When BaFe$_{2}$TiO$_{6}$ in R3, rhombohedral is calculated with DFT-PBE, the largest atomic spin magnetic moment is 3.521 μB and the directional harmonic mean hole mass ⟨1/m$_{h}$*⟩⁻¹ is 1.832 m₀.
When CrFeO3 in R32 (+1.5% biaxial strain in the (11-20) plane) is calculated with DFT-PBE, the largest atomic spin magnetic moment is 3.477 μB, the strain energy is 4.128 meV per atom and the mean biaxial stress (tension positive) is 4.539 GPa.
We ran DFT-PBEsol on NbMoO$_{5}$ in Amm2, orthorhombic (-0.75% biaxial strain in the (001) plane) (remark: doubtful) and found that its largest atomic spin magnetic moment is 0.221 μB.
When Hf$_{5}$NiSn$_{3}$ in P6$_{3}$/mcm, hexagonal is calculated with DFT-PBE, the largest atomic spin magnetic moment is 0.000 μB.
We ran PBE+U on Na$_{2}$Cr$_{6}$O$_{13}$ in C2/m, monoclinic and found that its largest atomic spin magnetic moment is 2.610 μB.
We ran DFT-PBE on Lu$_{3}$Mn$_{6}$Sb$_{2}$ in Im-3m, cubic and found that its largest atomic spin magnetic moment is 2.930 μB.
When Na$_{4}$FeO$_{3}$ in Cc, monoclinic (spins ferromagnetic) is calculated with DFT-PBEsol, the largest atomic spin magnetic moment is 3.284 μB.
We ran DFT-PBE on Zr2CoGe4 in Cmcm and found that its largest atomic spin magnetic moment is 0.000 μB.
When Na$_{6}$MnTe$_{4}$ in P6$_{3}$mc, hexagonal (spins alternating (0001) planes) is calculated with DFT-PBEsol, the largest atomic spin magnetic moment is 4.085 μB and the E − E$_{FM}$ (FM-initialized reference) is -5.50 meV per Mn atom.
When Sc$_{2}$FeSi$_{2}$ in C2/m, monoclinic is calculated with DFT-PBE, the largest atomic spin magnetic moment is 0.000 μB.
We ran DFT-PBE on Ca$_{3}$Mn$_{2}$Zn$_{2}$P$_{4}$ in C2/m, monoclinic and found that its largest atomic spin magnetic moment is 3.140 μB.
When CoNiTi$_{2}$O$_{6}$ in R3, rhombohedral is calculated with DFT-PBEsol, the largest atomic spin magnetic moment is 2.498 μB, the N(E) within ~0.2 eV of E$_{F}$ is 0.694 states/eV per atom and the spin polarisation in the vicinity of the Fermi level is -100 %.
When LiMnRhO$_{4}$ in Imma, orthorhombic (-1% uniaxial strain along [100]) is calculated with DFT (r2SCAN), the largest atomic spin magnetic moment is 2.883 μB.
We ran DFT-PBE on Sr$_{3}$Co$_{4}$Al$_{4}$ in I-43m, cubic and found that its largest atomic spin magnetic moment is 0.240 μB.
In experiments on MnTe (NiAs type, P63/mmc), the ordered moment is 5 μB (for Mn). We ran PBE0 on MnTe in R-3m and found that its largest atomic spin magnetic moment is 4.499 μB.
We ran DFT (r2SCAN) on Sr$_{2}$IrNiO$_{6}$ in I4/m, tetragonal and found that its largest atomic spin magnetic moment is 1.720 μB.